DFT results

| crystal | symmetry | system | functional | remark | result |
|---|---|---|---|---|---|
| Cu2ZnGeSTe3 | Amm2 | at 1.5 GPa | WC | - | density of states within about 0.4 eV of the Fermi level 0.349 states/eV per atom |
| Y-Pd-Sn compound Y3Pd2Sn7 | R-3m | - | mBEEF | - | density of states within about 0.4 eV of the Fermi level 0.565 states/eV per atom |
| SrFeCr2O8 (strontium iron chromium oxide) | P-3m1 | ε_[11-20] = -2%, uniaxial | r²SCAN | - | density of states within about 0.4 eV of the Fermi level 0.242 states/eV per atom; spin polarisation near the Fermi level -99.47 %; largest spin moment on one atom 3.775 μB; energy relative to the unstrained cell 1.497 meV/atom; uniaxial stress, positive in tension -1.749 GPa |
| ordered VS0.25Se1.5Te0.25 | Cm | in the unit cell of Mo4SSe6Te | rev-vdW-DF2 | - | density of states within about 0.4 eV of the Fermi level 0.534 states/eV per atom; spin polarisation near the Fermi level -15.50 %; largest spin moment on one atom 0.869 μB |
| CoRu5Sn6 | C2/m | - | GGA-PBEsol | - | density of states within about 0.4 eV of the Fermi level 1.085 states/eV per atom; spin polarisation near the Fermi level -23.79 %; largest spin moment on one atom 1.142 μB |
| Ge3Pb4C5 | P3m1 | - | LAK | - | density of states within about 0.4 eV of the Fermi level 0.290 states/eV per atom |
| SnAu2H8 (tin gold hydride) | P-1 | ε_[100] = +1.6%, uniaxial | LDA | doubtful: the average over energy may be far from the value at the Fermi level itself, and can even change the other way | density of states within about 0.4 eV of the Fermi level 0.052 states/eV per atom |
| NiFeSb2O8 | Cmmm | - | GGA-PBEsol | - | density of states within about 0.4 eV of the Fermi level 0.327 states/eV per atom; spin polarisation near the Fermi level -35.43 %; largest spin moment on one atom 1.581 μB |
| KV2S2O | P4/mmm | biaxially strained by +1.6% in the (001) plane | LDA | - | density of states within about 0.4 eV of the Fermi level 0.383 states/eV per atom |
| ordered SnTaS0.5Se3.5 | P3m1 | biaxially strained by +1.6% in the (0001) plane, cell otherwise fixed | MS0 | - | density of states within about 0.4 eV of the Fermi level 0.345 states/eV per atom |
| iron distannide | Fddd | non-spin-polarized | LDA | - | density of states within about 0.4 eV of the Fermi level 1.033 states/eV per atom |
| Ti-Ni compound Ti7Ni6 | R-3m | biaxially strained by +0.75% in the (0001) plane | BEEF-vdW | - | density of states within about 0.4 eV of the Fermi level 1.271 states/eV per atom |